crystal, case, theory, result
gaseous SeO(OH)2, name: dihydroxooxoselenium, ωB97M-V//ωB97X-D3(BJ), "oxygen 2p content of the orbital vacated by vertical electron removal 84 %; selenium 4p content of the orbital vacated by vertical electron removal 6 %; selenium 4s content of the orbital vacated by vertical electron removal 5 %; r_rms (ionized orbital, vertical ionization) 1.5 Å"
gaseous TaO2Cl, name: chlorodioxotantalum, ωB97M-V//ωB97X-D3(BJ), "oxygen 2p content of the orbital vacated by vertical electron removal 97 %; r_rms (ionized orbital, vertical ionization) 1.6 Å"
gaseous SnMe3(OCH2CF3), "name: trimethyl(2,2,2-trifluoroethoxo)tin", ωB97M-V//ωB97X-D3(BJ), "oxygen 2p content of the orbital vacated by vertical electron removal 47 %; carbon 2p content of the orbital vacated by vertical electron removal 36 %; hydrogen 1s content of the orbital vacated by vertical electron removal 5 %; r_rms (ionized orbital, vertical ionization) 2.1 Å"
gaseous Cu(OtBu), name: (tert-butoxo)copper, ωB97M-V//ωB97X-D3(BJ), "oxygen 2p content of the orbital vacated by vertical electron removal 70 %; copper 3d content of the orbital vacated by vertical electron removal 12 %; carbon 2p content of the orbital vacated by vertical electron removal 11 %; r_rms (ionized orbital, vertical ionization) 1.4 Å"